First-principles data

crystal & symmetry & system & functional & remark & result & experiment \\
\hline
monoclinic BAl3N2As2 & Cm & - & r2SCAN & - & calculated band gap E_g 0.2 eV & - \\
Ti2Cu4Ni2B & I4/mmm & - & HISS & - & density of states within about 0.2 eV of the Fermi energy 0.587 states/eV per atom & - \\
monoclinic PtI2Br2 & P2/m & - & LDA & - & formation energy from the elements -0.6 eV/atom & - \\
monoclinic SbNSe & P21/c & - & rVV10 & doubtful: the cell may not be fully relaxed & G_H 4.49 GPa; E_Hill 11.35 GPa & - \\
tetragonal LaLiBi2 & P4/nmm & on the lattice of LaPdBi2 & r2SCAN & - & density of states within about 0.2 eV of the Fermi energy 0.266 states/eV per atom & - \\
cubic Rb3TeF & Pm-3m & - & r2SCAN & - & volume per atom 34 Å³ per atom & - \\
NbIr3 & Pm-3m & - & r2SCAN & - & bulk resistivity at room temperature 8 μΩ cm & - \\
rhombohedral PbSnO3 (lead metastannate) & R-3 & - & PBEsol & - & average ε_∞ 4.905; long-wavelength index of refraction (isotropic average) 2.215; extraordinary minus ordinary refractive index -0.090 & - \\
orthorhombic BaAg2VS4 & I222 & - & HSE06 & - & magnetization M 0.1 Bohr magnetons per atom & - \\
InPbTe & R-3m & on the lattice of InGeTe & r²SCAN+rVV10 & - & calculated band gap E_g 0.0 eV & - \\
tetragonal LiGaS2 (lithium gallium disulfide) & I-42d & - & rev-vdW-DF2 & - & hole effective mass (harmonic mean over directions) 0.585 mₑ; G_H 21.50 GPa; E_Hill 55.64 GPa; c11 62.64 GPa; c12 29.57 GPa & - \\
MgZnSi2O6 & I222 & - & SevenNet-0 (machine-learned potential) & - & volume per atom 14 Å³ per atom & - \\
VRu2Si & Fm-3m & at 2.5 GPa & r²SCAN-L & not the ground state & density of states within about 0.2 eV of the Fermi energy 0.615 states/eV per atom; mean carrier speed at the Fermi energy 1.929 10⁵ m/s; spin polarization P close to the Fermi level 96.57 %; largest atomic spin magnetic moment 0.972 μB & - \\
TaIrCu & Cmcm & - & LDA & - & volume per atom 15 Å³ per atom & - \\
M'-YTaO4 & P2/c & +1.5% shear strain between [010] and [100] & PBEsol & without LO-TO splitting & highest phonon wavenumber at q = 0 (without LO–TO splitting) 801 cm⁻¹ & unstrained YTaO4 (M' (modified monoclinic), P2/c): highest zone-centre phonon = 818 cm⁻¹ (powder, Raman-active modes only, Raman spectroscopy) \\
VSe2 & R-3m & - & PBEsol+DMFT & - & largest persistent d-electron local moment in the paramagnet 0.653 μB; highest instantaneous on-site magnetic moment of the d electrons 1.944 μB; quasi-particle mass in units of the bare band mass 1.655 & - \\
orthorhombic Pd3In & Pmmn & - & r²SCAN+rVV10 & - & calculated band gap E_g 0.0 eV & - \\
cubic Sr7MgSi4 & P-43m & - & PBEsol & doubtful: the gap is so narrow that the bands may be inverted & hole effective mass (harmonic mean over directions) 0.650 mₑ & - \\
tetragonal Rb2BeO2 & I4/mmm & - & HSE06 & - & mass density 3.316 g/cc; mean NN distance 1.988 Å; a-axis lattice constant 4.142 Å; unit-cell edge length c 12.38 Å; ⟨d⟩ from the Rb site to its 5 NNs 2.944 Å & - \\
rhombohedral LaAuO3 & R-3c & - & PBEsol & without LO-TO splitting & highest phonon wavenumber at q = 0 (without LO–TO splitting) 532 cm⁻¹ & - \\
tetragonal BeMgSn2As4 & I-4 & - & r2SCAN & without LO-TO splitting & highest phonon wavenumber at q = 0 (without LO–TO splitting) 479 cm⁻¹ & - \\
trigonal TiTaC2 & P-3m1 & - & r2SCAN & - & volume per atom 11 Å³ per atom & - \\
tetragonal TaAu & P4/nmm & - & r2SCAN & - & density of states within about 0.2 eV of the Fermi energy 1.001 states/eV per atom; mean carrier speed at the Fermi energy 3.010 10⁵ m/s & - \\
triclinic Be2Br3Cl & P1 & - & HSE06+BSE & - & RI at 589 nm (incl. excitons) 1.859 & - \\
Co2AuSi2 & P4/mbm & - & r2SCAN & - & volume per atom 12 Å³ per atom & - \\
trigonal Sn2SSeTe2 & P3m1 & - & LDA (VWN) & - & density of states within about 0.2 eV of the Fermi energy 0.481 states/eV per atom & - \\
tetragonal LiCu2BiS4 & I-42m & +0.75% biaxial strain in the (001) plane & PBEsol & - & lowest q = 0 optical phonon frequency ν_opt (minus sign if imaginary) 66.80 cm⁻¹ & - \\
monoclinic Cs2BaCd2Se4 & C2/m & +3.6% uniaxial strain along [100] & r2SCAN & - & volume per atom 37 Å³ per atom & - \\
tetragonal AlNbO4 (aluminum orthoniobate) & I-4m2 & started as Imm2 & RPA@r²SCAN & - & formation energy from the elements -2.9 eV/atom & - \\
rhombohedral TlTaF6 & R-3m & - & G0W0+BSE & - & exciton binding energy (lowest direct state) 2.274 eV; first bright exciton energy E_X 7.363 eV; RI at 589 nm (incl. excitons) 1.607 & - \\
Cd4BeTe5 & Imm2 & - & PBEsol & without LO-TO splitting & highest phonon wavenumber at q = 0 (without LO–TO splitting) 440 cm⁻¹ & - \\
monoclinic Ta5Au & C2/m & - & PBEsol & - & Debye temperature Θ_D from the average sound velocity 254.6 K & - \\